Compound; System; Theory; Remark; Result
underdense amorphous InGaZnO₄ of density 5.24 g/cm³; "O atom (bonded to 2 Ga and 2 Zn; 3.97 Å from the defect) at an O vacancy (charge +2; the missing O was bonded to 2 In and 2 Zn; nearest metals In at 2.0 Å, Zn at 2.2 Å, Zn at 2.3 Å, Ga at 3.4 Å and Ga at 3.8 Å)"; r2SCAN; "not checked against measurements; a learned potential made the glass; includes a lasting rearrangement of the glass; without the cell's charged background, about 0.2 eV higher per unit of positive charge; with the core hole its sign may differ"; "O 1s XPS binding energy shift (initial-state approximation) referenced to the mean of all O sites in the defect-free film 0.89 eV; defect-induced initial-state shift in the O 1s binding energy of the same atom 0.19 eV"
a-SiO₂ in the dried state (surface concentration of free OH: 1.4/nm²) with Si sites that are strained and exposed; reaction SiH4 → SiH3* + H*, 1.45 nm² supercell; r2SCAN+rVV10; "this method missed its lab check on barriers; one patch of a glass that a learned potential made; the slab has a lower form"; "reaction barrier from the adsorbed state 0.35 eV; ΔE‡ relative to the separated reactants 0.04 eV"